Simulation summary

[HSE06 + Boltzmann transport with a constant relaxation time] Cu2 In1 Y2 (space group P4/mbm, No. 127), DFT-r2SCAN optimised crystal structure (remark: the same calculation in r2SCAN missed its lab check on Hall coefficients for a constant mean free path): ordinary weak-field Hall coefficient at 295 K (negative if electron-like) (field along a) = 1.37 ×10⁻¹⁰ m³/C, ordinary weak-field Hall coefficient at 295 K (negative if electron-like) (field along c) = 3.00 ×10⁻¹⁰ m³/C, ordinary weak-field Hall coefficient at 295 K (negative if electron-like) (averaged over directions) = 1.91 ×10⁻¹⁰ m³/C
[rev-vdW-DF2//r²SCAN+rVV10] clean wurtzite ZnO(10-10) surface, reaction ZnCl2* + CO(g) → ZnCl2(CO)* at a top Zn atom (originally bonded to 3 O), cell area 1.34 nm² (remark: not checked against measurements; a state may be metastable): reaction energy of the ligand's uptake = -0.25 eV
[r²SCAN + spin-orbit coupling] Ga2 Li1 Pt1 (space group Fm-3m, No. 225) (remark: not checked against measurements): Fermi surface area summed over both spins = 25.9 Å⁻², mean Fermi velocity = 11.0 ×10⁵ m/s, density of states at the Fermi level = 0.217 states/(eV atom)
[r²SCAN + Boltzmann transport with a constant mean free path] Os1 Ta1 Te4 (space group Pmn21, No. 31), r2SCAN-relaxed structure, a < b < c (remark: not checked against measurements; without dispersion, so weakly bound layers or chains may lie too far apart): transverse orbital magnetoresistance Δρ/ρ (averaged over three axes, with field times mean free path at 100 T nm) = 2.3 %, transverse orbital magnetoresistance Δρ/ρ (averaged over three axes, with field times mean free path at 1000 T nm) = 97 %, longitudinal orbital magnetoresistance Δρ/ρ (averaged over three axes, with field times mean free path at 100 T nm) = 0.65 %, longitudinal orbital magnetoresistance Δρ/ρ (averaged over three axes, with field times mean free path at 1000 T nm) = 13 %
[r²SCAN+rVV10] silicon-doped Hf0.5Zr0.5O2, antipolar orthorhombic phase (Pbca), dopant concentration 6.25% of cation sites, epitaxially strained to the (111) plane of the polar phase at 0% biaxial strain, in its own lowest-energy orientation, single Hf15Zr15Si2O64 SQS (remark: not checked against measurements): shortest edge of the pseudocubic cell = 5.018 Å, middle edge of the pseudocubic cell = 5.059 Å, longest edge of the pseudocubic cell = 5.218 Å
[rev-vdW-DF2] clean monoclinic WO3(001), ordered monolayer of the alcohol C4H10O (R-OH → RO* + H*, R = butyl, H* on a surface anion), Γ = 1.84 molecules nm⁻², 1/cell (remark: protons moved, so the layer isn't quite the equation's product): number of gauche bonds in the tails = 0 per cell, mean number of bonds to the surface = 1 per molecule, bond length from the molecule's O to the surface's W = 2.25 Å
[scalar-relativistic r²SCAN] an isolated pair of neutral Ge and Sb atoms, lowest electronic state found, spin-unrestricted: expectation value of S² (0.7 Å apart) = 0.76, expectation value of S² (0.8 Å apart) = 0.75, expectation value of S² (0.9 Å apart) = 0.75, expectation value of S² (1 Å apart) = 0.75, expectation value of S² (1.1 Å apart) = 0.75, expectation value of S² (1.2 Å apart) = 0.75
[r²SCAN] GeSi3 (space group P-4m2), Na on Si's site, an ordered alloy, on the 2g site with 2 Si + 2 Ge neighbours at a mean 2.38 Å (remark: this charge state isn't settled; may be far off, from a poor partition): Bader charge of the Na atom (defect charge 0) = 0.78 e
[optB88-vdW//r²SCAN+rVV10] Cu(111) (clean surface), reaction BuCN → C5H8N* + H* (by C-H scission; BuCN = pentanenitrile), supercell area of 0.88 nm² (remark: r2SCAN+rVV10 missed its lab check on barriers): activation barrier (from the adsorbed state) = 1.33 eV, transition-state energy (relative to the separated reactants) = 0.52 eV
[RPBE on rescaled r²SCAN geometries] Al3 Sc1 (space group Pm-3m, No. 221), isolated 1.89 nm thick (111) slab, 8-atomic-layer slab, ordered N adsorption on the top side at a coverage of 3.5 × 10¹⁴ atoms/cm², conduction along [1-21] at 300 K (remark: not checked against measurements): ballistic conductance per width (Fermi level shifted by -0.2 eV) = 9.78 G₀/nm, ballistic conductance per width (Fermi level shifted by -0.1 eV) = 8.84 G₀/nm, ballistic conductance per width (Fermi level shifted by +0.1 eV) = 7.46 G₀/nm, ballistic conductance per width (Fermi level shifted by +0.2 eV) = 7.80 G₀/nm
[HSE06 on r²SCAN geometries] InGaZnO4 in a low-density amorphous state at 4.75 g/cm³, O atom (bonded to 2 In and 1 Ga; 2.93 Å from the defect) at interstitial H (charge -1; as H on metal; nearest metals In at 1.9 Å, In at 1.9 Å, Ga at 3.2 Å, Ga at 3.2 Å and Zn at 3.3 Å) (remark: such values missed their lab check; a learned potential made the glass; usually not the lowest form at this charge; includes a lasting rearrangement of the glass; the sign means little, as η is near 1): quadrupole coupling C_Q of ¹⁷O = 5.18 MHz
[binary-encounter-Bethe (BEB) theory on Hartree-Fock orbitals with an ωB97M-V threshold] gaseous InMe(NMe3), name: methyl(trimethylamine)indium (remark: not checked against measurements): peak total electron-impact ionization cross section = 18.2 Å², electron energy at the peak of the ionization cross section = 72 eV
[rev-vdW-DF2] F in place of one Si atom 3.0 Å below the Co/Si-terminated CoSi(100) surface, F relaxes off the site (remark: this method missed its lab check on pure metals): segregation energy (from the like site 4.4 Å deep, negative if this site is favored) = -0.31 eV
[HSE06-D3(BJ)//r²SCAN+rVV10] otherwise clean Si(001)-2×1, reaction SiCl2* → SiCl* + Cl* (decomposition of an adsorbed fragment; the group's Cl moves to a surface Si atom that is two bonds from its site) bridging the two atoms of one dimer (Si and Si), 2.36 nm² cell (remark: r2SCAN+rVV10 missed its lab check on barriers; a state with two lone dangling bonds may have a lower, spin-polarized form): activation barrier = 0.74 eV, reverse barrier = 0.73 eV
[rev-vdW-DF2] reaction Al(CH3CH(CH2)CH3)(Cp)* → Al(Cp)* + CH3CH(CH2)CH3* on Al-terminated θ-CuAl2(001) (remark: this method puts whole depositions too far uphill; a bond is so stretched that an adsorbate may be little more than its pieces): reaction energy (each species adsorbed separately) = 0.01 eV
[HSE06-D3(BJ)//r²SCAN+rVV10] amorphous Ta2O5 with 4.7 OH per 100 Å² of surface, H2O adsorbed on a full inhibitor layer of trimethoxy(propyl)silane (bound by Si(nPr)(OMe)3 + H* → SiC5H13O2* + CH4O; 1.6 per nm²), supercell area of 1.27 nm² (remark: r2SCAN+rVV10 missed its lab check on layers' densities and losses; one patch of a glass that a learned potential made; the slab has a lower form): molecular adsorption energy (negative if bound) = -0.52 eV
[ωB97M-V//PBE0-D3(BJ)] gas-phase reaction LaCl3(NH2Me) → LaCl3 + MeNH2 (remark: not checked against measurements): bond dissociation enthalpy at 298 K = 128.0 kJ/mol, Gibbs energy of reaction at 298 K and 1 bar = 83 kJ/mol, Gibbs energy of reaction at 500 K and 1 bar = 50 kJ/mol, Gibbs energy of reaction at 700 K and 1 bar = 17 kJ/mol
[PBE0-D3(BJ)] gas-phase reaction Cu(acac)2 → Cu(acac) + acac, acac: acetylacetonato (remark: not checked against measurements): bond dissociation enthalpy at 298 K = 305.1 kJ/mol, reaction entropy at 298 K and 1 bar = 205 J/(mol K)
[PBE0-D3(BJ)//ωB97X-D3(BJ)] gas-phase reaction e + Ir(OAc)3 → Ir(OAc)2 + OAc⁺ + 2e with rearrangement of the cation (remark: not checked against measurements): thermochemical threshold energy at 0 K = 11.14 eV
[rev-vdW-DF2//r²SCAN+rVV10] methylated amorphous SiO2 (a model of SiOCH), with 2.8 Si-CH3 and 1.4 OH per nm², carrying the product of O-H* + Ru(dmbd)(CO)3 → O-Ru(CO)3(dmbd·H)*, reaction Ru(CO)3(dmbd·H)* + H2 → RuH(CO)3* + dmbd·H2, supercell area of 1.45 nm² (remark: not checked against measurements; one patch of a glass that a learned potential made; the slab may have a lower form): reaction energy (from the separated reactants to the adsorbed products) = 0.14 eV, reaction energy (from the separated reactants to the separated products) = 0.85 eV, desorption energy of the gaseous product = 0.71 eV
[DD-RSH-CAM] cubic Y2O3 (space group Ia-3, No. 206), Ag at the Y position, site 8a, first coordination shell 6 × O, average site–O distance 2.28 Å (remark: less sure for a partly filled d or f shell; the host's gap may be too wide): transition level above valence band (0/-1) = 2.46 eV, transition level below conduction band (0/-1) = 4.62 eV, transition level above valence band (-1/-2) = 3.17 eV, transition level below conduction band (-1/-2) = 3.91 eV
[r²SCAN + spin-orbit coupling] N1 W2 (space group I41/amd, No. 141), DFT-r2SCAN optimised crystal structure (remark: the lattice has imaginary phonons at 295 K in one or more functionals): product ρλ of resistivity and mean free path (constant mean free path, along a) = 8.38 ×10⁻¹⁶ Ω m², product ρλ of resistivity and mean free path (constant mean free path, along c) = 11.3 ×10⁻¹⁶ Ω m², product ρλ of resistivity and mean free path (constant mean free path, from the conductivity's mean over directions) = 9.16 ×10⁻¹⁶ Ω m²
[optB88-vdW//rev-vdW-DF2] the reaction Mo(N(CH3)2)* + H* → Mo* + HN(CH3)2* on Si-terminated Mo3Si(110) (remark: the same calculation in rev-vdW-DF2 missed its lab check; the saddle is only one stage's, and another may be higher; DFT didn't follow the whole path): activation barrier from the separately adsorbed reactants = 1.44 eV
[scalar-relativistic r²SCAN] isolated neutral Ne–Sn atom pair, lowest-energy state found, classical scattering from the repulsive branch, Ne incident on Sn at rest, as a function of laboratory energy (remark: not checked against measurements): nuclear stopping cross section (at 117 eV) = 100 eV Å², nuclear stopping cross section (at 351 eV) = 180 eV Å², nuclear stopping cross section (at 1170 eV) = 292 eV Å², nuclear stopping cross section (at 3510 eV) = 412 eV Å²
[B3LYP-D4/C-PCM] hydrolytic cleavage of Si(OSiH3)2(CH3)-OSiH3 (model cluster for low-k SiOCH) at its Si–O bond with the aid of H2SO4 in aqueous medium, with 3 extra water molecules treated explicitly, 1 mol L⁻¹ preassembled etchant, via an associative pathway (remark: this method missed its lab check): Gibbs energy rise at 25 °C (between the two points that set ωB97M-V's barrier) = 85.3 kJ/mol
[r²SCAN] Ru (space group P63/mmc, No. 194), (0001) cleavage with Ca replacing Ru atoms at the fracture plane, Ca coverage 3.95 atoms nm⁻² or 1 per 4 primitive 1×1 cells of the plane, no net cell charge, cut through a 2.13 Å interlayer gap, Ca embedded in the bulk before separation: Bader charge of Ca = 1.12 e, shortest Ca-Ru distance = 2.704 Å, expansion normal to the sheet = 0.18 Å
[r²SCAN with HSE06 band edges + a polaron self-interaction correction] HfZrO4 (space group P-1), Mg on Zr's site, an ordered alloy (remark: a charge may not be stable; such peaks were too low in GaN): emission peak if radiative (electron capture at charge -1) = 2.83 eV
[PBEsol ΔSCF on r²SCAN+rVV10 geometries] bare Mo(110) slab, C atom (bonded to 2 F and C, and to 2 Mo of the surface) of intact adsorbed hexafluorobutadiene, 0.89 nm⁻² coverage (remark: its lab check passed, but had no case like this; at best metastable, as a reacted form is lower): core-level C 1s binding energy (from the Fermi level, calibrated to one measured line) = 287.86 eV
[HSE06 on r²SCAN+rVV10 geometries] unsupported orthorhombic TiO2(001) film (α-PbO2 type, Pbcn, 4 cation layers), pristine surface, indexed using lattice parameters 4.5, 5.5 and 4.9 Å (remark: not checked against measurements): surface energy (mean of both faces) = 1.13 J/m², magnitude of the difference between its faces' vacuum levels = 0.00 eV
[LAK] rock-salt TiC (space group Fm-3m) (remark: not checked against measurements): product ρλ of resistivity and mean free path (constant mean free path) = 23.0 ×10⁻¹⁶ Ω m²
[RPBE//rev-vdW-DF2] BOC(CF3)(CHC(CF3)(O)) adsorbed on the Rh(111) surface (remark: the same calculation in rev-vdW-DF2 missed its lab check): formation energy (against BH3(g), H2O(g), CH4(g), HF(g) and H2(g)) = 9.91 eV
[ωB97M-V//ωB97X-D3(BJ)] gas-phase dissociation MoMeF5⁺ (rearranged) → MoF5 + CH3⁺ (remark: not checked against measurements): dissociation energy at 0 K = 2.36 eV